First-principles data

According to PBEsol, the neutral Vac_Ru defect in Rh2Ru (space group I4/mmm) (Ru-rich limit, 27-atom supercell) has a defect formation enthalpy ΔHf of 2.5 eV.
According to r²SCAN, the neutral Vac_Cu defect (site 2 of 3) in Cu9YCa2 (space group C2/m) (supercell size: 36 atoms, reference: pure elements) has a defect formation enthalpy ΔHf of 1.1 eV.
At the PET-OMAD-S (machine-learned potential) level, the neutral S_Mo defect in MoW3S2Te6 (space group Pmm2) (supercell size: 48 atoms, reference: pure elements) (remark: doubtful: it includes the strain energy of another functional's geometry) shows a defect formation enthalpy ΔHf of 3.5 eV.
At the SevenNet-0 (machine-learned potential) level, the neutral Vac_O defect (site 3 of 6) in GaZn3ScO6 (space group R3m) (supercell size: 33 atoms, reference: pure elements) shows a defect formation enthalpy ΔHf of 4.6 eV.
At the PET-OMat-S (machine-learned potential) level, the neutral Vac_Sc defect in In5Hf4Sc (space group P4/mmm) (supercell size: 40 atoms, reference: pure elements) shows a defect formation enthalpy ΔHf of 1.3 eV.
According to LDA, the neutral Vac_Y defect in CuScY (space group P31m) (supercell size: 27 atoms, reference: pure elements) (remark: doubtful: it includes the strain energy of another functional's geometry) has a defect formation enthalpy ΔHf of 3.3 eV.
At the HSE06 level, a neutral La-on-Ba antisite in Ba2LaFe3O9 (space group P-3m1) (45-atom cell, from the pure elements) (remark: doubtful: it includes the strain energy of another functional's geometry) shows a defect formation enthalpy ΔHf of -3.6 eV.
At the PET-OMat-S (machine-learned potential) level, the neutral Vac_Ir defect (site 3 of 3) in Ir5WTi6 (space group Cmmm) (supercell size: 36 atoms, reference: pure elements) shows a defect formation enthalpy ΔHf of 1.4 eV.